First-principles data

Q: What does HSE06 on r2SCAN geometries give for an O atom (bonded to 4 Zn; 3.96 Å from the defect) at interstitial H (charge -1; as a hydroxyl; nearest metals Zn at 2.4 Å, Zn at 2.6 Å, Zn at 2.7 Å, Zn at 2.7 Å and Zn at 2.9 Å) in a-InZnO (In:Zn = 1:1) (remark: such values missed their lab check; a learned potential made the glass; it may ionize in a larger cell; metals trap two of the electrons, and in HSE06 such forms are almost never as stable as charge +1; includes a lasting rearrangement of the glass)?
A: The ¹⁷O QCC (C_Q) is 0.71 MHz.

Q: What does r2SCAN+rVV10 give for B-substituted wurtzite AlN (16.7% cation-site substitution) ((0001) film at -2% biaxial strain, one quasi-random Al40B8N48 cell, uniform polarization reversal through the layered hexagonal structure) (remark: not checked against measurements)?
A: The polarization switching barrier is 441.9 meV per formula unit and the energy difference between the reversed and initial states at fixed dopant positions is 1.3 meV per formula unit.

Q: What does PBEsol ΔSCF on r2SCAN+rVV10 geometries give for a C atom (bonded to 2 H and 2 C, and to Ru of the surface) of intact adsorbed 3-hexyne on Ru(0001) (clean surface) (coverage 0.99 per nm²) (remark: not checked against measurements)?
A: The core-level C 1s binding-energy shift (relative to C bonded to 2 H and 2 C in gaseous hexyne, after adding the adsorbate-free surface's work function) is -1.28 eV.

Task: estimate the r2SCAN result for a free-standing 1.64 nm diameter [111] nanowire of Mo (Im-3m) (37 atoms per repeat, 300 K, current along the wire) (remark: not checked against measurements; the k-mesh may miscount a channel).
Answer: Sharvin conductance 35.9 G₀, G_ballistic/A 1.31 ×10¹⁵ S/m², ballistic conductance per area normalized to the bulk value 1.09 and σ/σ_bulk (same constant τ) 0.758

Task: estimate the PBE0-D3(BJ)/SMD//B3LYP-D4 result for strained SiO2 etching by HF2⁻(aq) (ring cluster SiF2O(SiH2O)2, Si-O bond broken at SiF2-O) (3 further explicit waters, etchant at 1 mol/L, associative path) (remark: this method missed its lab check; the change with temperature is unreliable).
Answer: log10 of the per-bond transition state theory rate in s⁻¹ at 80 °C in 1 M etchant 7.0

Q: What does r2SCAN give for polar orthorhombic HfO2 (space group 29) with cation-site Ba at 3.12% and compensating O vacancies on 1.56% of the O sublattice ((111) film at -2% biaxial strain, one quasi-random Hf31BaO63 cell, single domain, axis 1 the long one and 3 along the polarization as counted from fluorite) (remark: not checked against measurements)?
A: The piezoelectric stress coefficient e33 is -1.66 C/m², the piezoelectric stress coefficient e31 is -1.43 C/m², the piezoelectric stress coefficient e32 is -1.74 C/m², the piezoelectric stress coefficient e15 is -0.20 C/m² and the piezoelectric stress coefficient e24 is 0.61 C/m².

Q: What does HSE06 give for interstitial O in amorphous InGaZnO4 (cooled at 270 K/ps) (at a site where it rests at charge 0 as a peroxide ion, with O bonded to In at 2.16 Å, In at 2.19 Å, Zn at 2.37 Å, and O bonded to Zn at 1.96 Å, Zn at 2.06 Å) (remark: a learned potential made the glass; not checked against measurements, and a related check on crystals missed; one site in one model)?
A: The charge-state transition level (0/2-) referenced to the VBM is 1.63 eV.

Task: estimate the non-spin-polarized r2SCAN+rVV10//rev-vdW-DF2 result for the reaction C2H5* → CH3* + CH2* on hexagonal MoSi2(10-11) (remark: the same calculation in rev-vdW-DF2 missed its lab check; these minima needn't be the lowest).
Answer: forward activation energy from the local minimum immediately preceding the transition state 2.181 eV and reverse activation energy relative to the adjacent product-side local minimum 1.473 eV